DFT results

r2SCAN+rVV10 predicts that a freestanding polar orthorhombic (Pmn2_1) HfO₂ (101) slab with 6 cation layers (orientation given for a 3.4 × 5.1 × 3.8 Å bulk cell, fluorine added as F⁻ to the positive face and substituted for oxygen on the negative face, 1 per face per 26 Å² cell) (remark: not checked against measurements; includes the effect of the field from its faces' net charge; it may have no barrier to the lower form; only metastable) has an area-normalized excess energy ΔE/2A (average of both faces, relative to the crystal and free HF and H₂O at 0 K) of 1.441 J/m², an energy with respect to the bulk monoclinic (P21/c) phase and isolated HF and H₂O molecules at 0 K of 501.6 meV per cation and an excess energy over the most stable geometry identified for the same slab of 23 meV per cation.
r2SCAN+rVV10 gives an unsupported (001) nanosheet comprising 8 cationic layers of orthorhombic Pca21-Hf₀.₅Zr₀.₅O₂ (H₂O coverage of 2 per 26 Å² on each side, polar axis along [001], Hf and Zr on alternating planes, faces identified by the as-cut polarization) (remark: not checked against measurements; the film left that phase as it relaxed, and what it became depends on the search) a slab energy in excess of the bulk crystal and free H₂O at 0 K, divided by the total area of both surfaces of -0.116 J/m² and an energy above the monoclinic bulk (space group P21/c), with H₂O referenced to the free molecule at 0 K of 15.5 meV per cation.